Simulation summary

## Al$_{2}$O$_{3}$(0001) (α phase, clean surface), surface Al atom (bonded to 3 O, and to N of the adsorbate; 0.3 Å above the adsorbate-free surface's top heavy atom; one of 2 alike) beside intact adsorbed ZrCp(NMe2)3, coverage = 0.73/nm2
r²SCAN ΔSCF on r²SCAN+rVV10 geometries results
remark: its lab check passed, but had no case like this; partly dissociated, with a bond stretched by over 18%; at best metastable, as a reacted form is lower
Al 2p3/2 CLS relative to the substrate component: -0.63 eV
initial-state Al 2p3/2 chemical shift referenced to the substrate signal: -0.73 eV
core-hole screening contribution to the Al 2p3/2 BE shift relative to the substrate signal: 0.10 eV